DFT results

LAK on r²SCAN geometries gives an O atom (bonded to 3 In and 1 Ga; 3.96 Å from the defect) at interstitial H (charge -1; as H on metal; nearest metals Ga at 1.6 Å, In at 2.1 Å, Ga at 2.9 Å, Ga at 3.3 Å and Ga at 3.7 Å) in amorphous 2:1:1 indium-gallium-zinc oxide (remark: such values missed their lab check; a learned potential made the glass; usually not the lowest form at this charge; includes a lasting rearrangement of the glass; the sign means little, as η is near 1) a C_Q (e²qQ/h) of ¹⁷O of 1.55 MHz.

ωB97M-V/SMD//B3LYP-D4 with no outer waters predicts that the reaction [Cu(H2O)6]²⁺ + C3H4N2 ⇌ [Cu(C3H4N2)(H2O)5]²⁺ + H2O in aqueous solution (ligand, in any protonation state: pyrazole) (remark: this method missed its lab check; the method's mean absolute error on like measurements is 8.1 log units) has a log10 K_assoc at T = 25 °C of 4.2 and a ΔG° of reaction at 25 °C of -24.0 kJ/mol.

r2SCAN meta-GGA gives an O atom (bonded to 1 In, 1 Ga and 1 Zn; 3.20 Å from the defect) at interstitial H (charge +1; as a hydroxyl; nearest metals Ga at 2.3 Å, Ga at 2.6 Å, In at 2.8 Å, In at 3.1 Å and In at 3.1 Å) in a-InGaZnO4 model prepared by cooling at 3 K/ps (remark: such values missed their lab check; a learned potential made the glass) a C_Q (e²qQ/h) of ¹⁷O of 4.56 MHz and an electric-field-gradient (EFG) asymmetry η of 0.59.

GGA-PBEsol predicts that perovskite SrTiO3 with 2 substitutional Al_Ti and 1 V_O in 4 formula units (lowest arrangement found, stress-free, space group P4/mmm, pseudocubic axes a ≤ b ≤ c, single domain at 0 K and fixed strain) (remark: the same calculation in r2SCAN+rVV10 missed its lab check; omits the quantum motion that keeps real SrTiO3 non-polar) has an ε_r along c between E = −1 and +1 MV/cm of 79.6, a ΔP_c at 1 MV/cm of 6.96 μC cm⁻² and an energy storage density at 1 MV/cm along c of 3.28 J/cm³.

DD-PBE0 on HSE06 geometries predicts that the complex formed by gold at a substitutional site and carbon at a substitutional site in Si-I (charge -1, spin 1, about C3v symmetry, nucleus: Au with 1 C at 2.26 Å and 3 Si at 2.46 to 2.47 Å, part of the defect and with the most spin) (remark: transition-metal guests' couplings missed their lab check; the orbital term is left out, and may be large) has an A_iso(¹⁹⁷Au) of -28.7 MHz and a ¹⁹⁷Au hyperfine anisotropy parameter (A_∥ − a_iso)/2 of -7.14 MHz.

ωB97M-V/SMD//B3LYP-D4 predicts that the hydrolysis of Si(OSiH3)(NH2)2-NHSiH3 (a SiON cluster model) at the Si-N bond by liquid water (microsolvated by 3 additional waters, in pure water, associative channel) (remark: this method missed its lab check) has an electronic energy of INT3 (adduct) relative to the separated reactants of -46.7 kJ/mol, an electronic energy of the fourth saddle point (Si–N dissociation step) relative to the separated-reactant asymptote of -36.9 kJ/mol and an E_el(product complex) − E_el(separated reactants) of -97.4 kJ/mol.

r²SCAN+rVV10 predicts that the removal of one surface atom as GeH(g) on initially bare Ge(100), with buckled dimers (p(2×2)), after adsorbing 1.6 H per nm² (1.28 nm² cell) (remark: not checked against measurements; an upper bound) has an energy required for removal at the least strongly held site found, any ligands being taken from the surface of 5.34 eV.

DFT-LDA gives polar orthorhombic HfO2 (space group 29) with cation-site Sr at 3.12% and compensating O vacancies on 1.56% of the O sublattice (Hf31SrO63 SQS (one configuration), (111) film strained biaxially by +3%, collective polarization reversal, anions crossing the cation planes, Pbcm-mediated) (remark: the same calculation in r2SCAN+rVV10 missed its lab check; real films switch at far lower fields) an intrinsic coercive field from the maximum slope of the switching path, forward of 20.8 MV/cm and a backward intrinsic coercive field (maximum-slope estimate from the switching path) of 18.9 MV/cm.

PBEsol ΔSCF on r²SCAN+rVV10 geometries predicts that an N atom (in C2H6N; bonded to 2 C, and to 2 Mo of the surface; one of 2 alike) of reacted Sn(NMe2)4 (split into C4H12N2Sn (on Mo) and 2 × C2H6N (on Mo)) on clean (110) surface of molybdenum (adsorption density 0.89 nm⁻²) (remark: not checked against measurements; other products may be lower) has a vacuum-referenced N 1s binding-energy shift (using the adsorbate-free surface work function) relative to N bonded to 2 C and Sn in gaseous Sn(NMe2)4 of -0.20 eV.

harmonic transition-state theory on r²SCAN+rVV10//rev-vdW-DF2 predicts that Si3H8* + Cl* → SiH3SiH2SiH2* + HCl* on the Si-terminated (10-11) surface of hexagonal MoSi2 (remark: the same calculation in rev-vdW-DF2 missed its lab check on barriers; a bond is so stretched that an adsorbate may be little more than its pieces; a lower path, on which other bonds change too, may exist) has a log10 of the reverse reaction rate per site in s⁻¹ at unit coverages and 300 °C of -0.7.

r²SCAN with HSE06 band edges predicts that C on Zr's site in HfZrO4 [P21] (an ordered alloy, in the growth that favours it most, with chemical potentials relative to the elements of -1.89 eV for C and -9.04 eV for Zr) (remark: not checked against measurements) has a formation energy at the VBM for charge state -3 of 14.92 eV and a defect formation energy E^f for a mid-gap Fermi level of 2.11 eV.

LAK on r²SCAN geometries gives an O atom (neighbours Zn at 1.90 Å (which has 4 O), Zn at 1.93 Å (4 O), In at 2.04 Å (4 O); 2.77 Å from the defect) at an O vacancy holding two H (charge 0; as two H on metals; the missing O was bonded to 3 In; nearest metals In at 2.0 Å, In at 2.3 Å, In at 2.8 Å, Zn at 3.5 Å and Zn at 3.6 Å) in indium zinc oxide (amorphous, 1 In per 5 Zn) (remark: such values missed their lab check; a learned potential made the glass) a C_Q (e²qQ/h) of ¹⁷O of 4.29 MHz and an electric-field-gradient (EFG) asymmetry η of 0.38.

GGA-PBEsol predicts that W_6 cluster on the clean AlN(10-10) surface (without surface reaction) (remark: the same calculation in r2SCAN+rVV10 missed its lab check; a larger cell may hold a lower, longer shape; the flat form isn't level) has an energy of the heaped or upright form less the flat-lying form of 0.16 eV.

r²SCAN on r²SCAN+rVV10 geometries predicts that a B atom (bonded to 3 Cl, and to O of the surface) of intact adsorbed BCl3 on α-cristobalite SiO2(101) with 2.4 OSiMe3 and 2.4 OH per nm² (coverage 0.61 per nm²) (remark: one of several forms of this termination; at best metastable, as a reacted form is lower) has an initial-state Bader charge of B (no core hole) of 2.11 e, a Bader charge of B with the core hole (hole charge included) of 0.82 e and a screening electrons gained by the adsorbate with the core hole (Bader count, which overstates charge transfer) of 0.37.

PBE0-D3(BJ)//ωB97X-D3(BJ) gives the gas-phase ion-pair formation e⁻ + GaMe(NMe2) → Ga(NMe2)⁺ + CH3⁻ + e⁻ (remark: not checked against measurements) a thermochemical threshold E_th(0 K) of 8.50 eV.

rev-vdW-DF2 predicts that CNH adsorbed on TiN(100) exposing both N and Ti atoms has a total net Bader charge summed over the adsorbate atoms of -0.32 e, an adsorption-induced work function shift Δφ for a surface area of 1.07 nm² per adsorbate of 0.23 eV and a highest-frequency harmonic mode of the adsorbate of 3365 cm-1.

GGA-PBEsol gives Cl in place of Si at the WSi2(110) (tetragonal) / TiN(111) (N-terminated) coincidence interface (A = 0.71 nm² per solute, coincidence lattice of 4:9 surface meshes, azimuthal rotation 0.2°, TiN strained by 1.2% and 0.4%) (remark: the same calculation in r2SCAN missed its lab check; an idealized interface, with no sites tried inside the TiN) a Rice-Wang change in work of separation per solute atom, solute on the TiN fracture surface (negative if embrittling) of -0.23 eV.

ωB97M-V//ωB97X-D3(BJ) gives the gas-phase dissociation Ir(EtCp)2⁺ → Ir(EtCp)⁺ + EtCp (remark: not checked against measurements) an E_diss at 0 K of 7.04 eV.

r2SCAN meta-GGA gives Sn-doped Σ7 (21-30)[0001] symmetric tilt grain boundary of hcp Ru (areal solute density 1/0.61 nm⁻²) (remark: only its sign was checked against measurements; the host has moments that may be an artifact) a solute-induced change in the work of separation per solute atom in the Rice-Wang model, lowest-energy site on either fracture surface (negative = embrittling) of -1.35 eV and a segregation-induced change in ideal work of fracture per unit area, solute at its most stable site on either fracture surface of -0.35 J m⁻².

scalar-relativistic PBE0 gives the Na + In system (two neutral atoms in free space) (lowest state found, head-on (180° c.m. scattering), c.m. energies) (remark: not checked against measurements) a distance of closest approach at 1000 eV of 0.508 Å and a distance of closest approach at 3000 eV of 0.3381 Å.

LAK on r²SCAN geometries gives an In atom (bonded to 6 O at 2.10 to 2.28 Å) in amorphous In2O3 (defect-free, quenched sample 3) (remark: such values missed their lab check, which had only other elements; a learned potential made the glass) a quadrupole coupling constant C_Q of ¹¹⁵In of -137 MHz.

ωB97X-D3(BJ) predicts that gaseous YH2(OH)⁻ (doublet, anion of: dihydrido(hydroxo)yttrium) has an Y–H distance (center to ligand) of 2.061 Å, a r(Y-O) of 2.035 Å, a hydrogen–yttrium–hydrogen angle of 108 degrees and a H–Y–O interatomic angle of 109 degrees.

PBE0-D3(BJ) predicts that the gas-phase reaction Si(tBu)F3 → SiHF3 + Me2C=CH2 (remark: not checked against measurements) has a one-step enthalpy of the transition state relative to the reactants at 298 K of 332.3 kJ/mol and an entropy of activation at 298 K and 1 bar (one step) of 3 J/(mol K).

transition-state theory on ωB97M-V//r²SCAN+rVV10 gives the reaction O-H* + HfCl4 → O-HfCl3* + HCl on OH-functionalized 4H-SiC(0001) with one group on each top-layer Si atom (in-plane cell area 0.98 nm², pressure of the gas 10 Pa) (remark: not checked against measurements; on the hexagonally stacked one of this polytype's two terraces; with estimated vibrations) an Arrhenius activation energy for desorption of the gaseous product at 250 °C of 0.29 eV and a log10 of the desorption rate constant of the gaseous product in s⁻¹ at 250 °C of 11.8.

scalar-relativistic CCSD(T) gives the Co + In system (two neutral atoms in free space) (lowest state found, head-on (180° c.m. scattering), c.m. energies) (remark: not checked against measurements; less sure, as one determinant describes the pair poorly) a distance of closest approach at 1 eV of 1.974 Å, a distance of closest approach at 3 eV of 1.845 Å, a distance of closest approach at 10 eV of 1.616 Å and a distance of closest approach at 30 eV of 1.371 Å.

RPBE//rev-vdW-DF2 predicts that the decomposition CH3CHCH2* → CH2CHCH2* + H* over MnP-structured RhSi (011), Si termination, axes b < a < c (remark: not checked against measurements) has a reaction energy relative to isolated adsorbed species, without coadsorbate interactions of 0.05 eV.

a mean-field microkinetic model on r²SCAN+rVV10//rev-vdW-DF2 (worse than guessing on published processes) gives a thermal ALD recipe for RuAl that doses RuO4 and then AlH3(N(CH3)3) onto the Al-terminated RuAl(100) substrate (doses: 10 Pa for 2 s then 100 Pa for 10 s, with 5 s purges) (remark: this model missed its lab check; saturation is unsure, as dense layers rebuild the surface; the cycles deposit an excess of the co-reactant's metal, off the film's composition; the amount may depend on the film's assumed reach; the co-reactant alone keeps depositing its own metal) a net Al growth per cycle at 400 °C of 1200 atoms/nm² and a net Ru growth per cycle at 400 °C of 7.0 atoms/nm².

r²SCAN+rVV10 gives polar orthorhombic HfO2 (space group 29) with cation-site Mg at 3.12% and compensating O vacancies on 1.56% of the O sublattice ((001) layer under equibiaxial strain of -3%, one Hf31MgO63 special quasi-random cell, domain-wall-free switching with interchange of spacer and polar sublayers) (remark: this method missed its lab check; real films switch at far lower fields) an intrinsic coercive field from the maximum slope of the switching path, forward of 17.6 MV/cm and a backward intrinsic coercive field (maximum-slope estimate from the switching path) of 16.1 MV/cm.

LAK gives interstitial hydrogen in a monoclinic ZrO2(010) stack between TiN(001) electrodes, enriched by 5.5 O per nm² (9.2×10¹³ defects/cm² in monoclinic ZrO2, 7.6 Å from the electrode's outermost atomic layer at interface 1) (remark: one site in one model; only one void was searched; not checked against measurements) a formation energy with E_F at the electrode Fermi level, relative to H2 molecules of 0.93 eV.

ωB97M(2) with measured sublimation enthalpies and rev-vdW-DF2's formation energy of the solid predicts that the reaction TaCl5(g) + 3/2 Si3H8(g) → TaSi2(s) + 5/2 SiCl2(g) + 6 H2(g) (remark: the same calculation in ωB97M-V missed its lab check) has a 298 K reaction enthalpy of 1.28 eV.

GGA-PBEsol predicts that D0a NbPt3 (r²SCAN meta-GGA geometry, axes labelled b, c, a from longest to shortest) has an areal ballistic conductance for transport normal to the (001) plane of 0.329 ×10¹⁵ S/m², an areal ballistic conductance for transport normal to the (100) plane of 0.559 ×10¹⁵ S/m², an areal ballistic conductance for transport normal to the (010) plane of 0.574 ×10¹⁵ S/m², an areal ballistic conductance for transport normal to the (110) plane of 0.568 ×10¹⁵ S/m², an areal ballistic conductance for transport normal to the (101) plane of 0.487 ×10¹⁵ S/m² and an areal ballistic conductance for transport normal to the (011) plane of 0.475 ×10¹⁵ S/m².

LAK on r²SCAN geometries predicts that a Zn atom (bonded to 4 O at 1.91 to 2.01 Å) in indium zinc oxide (amorphous, 1 In per 1 Zn) (pristine, quenched model 1) (remark: such values missed their lab check; a learned potential made the glass) has a nuclear quadrupole coupling constant C_Q of ⁶⁷Zn of 10.1 MHz.